DFT results

Formula	Method	Remark	Result
the reaction cyclo[C(CH2CH3)(SiI)CHCHCHCH]* → (EtCp)* + SiI* on Si-terminated IrSi(011) (axes b < a < c)	harmonic transition-state theory on r2SCAN+rVV10//rev-vdW-DF2	the same calculation in rev-vdW-DF2 missed its lab check on barriers; an adsorbate has partly split	log10 of the site-normalized backward rate constant in s⁻¹ at unit coverages, 300 °C 5.7
dissociation of adsorbed SiI3OCH3 into adsorbed CH3O and SiI3 on the Si-terminated TaSi2(10-12) surface	harmonic transition-state theory on RPBE//rev-vdW-DF2	the path may rise further; only an estimate, as no saddle converged; further bonds break past the saddle	log10 of the site-normalized backward rate constant in s⁻¹ at unit coverages, 300 °C -0.2; common logarithm of the reaction probability per molecule striking the surface from the gas at 300 °C -15.0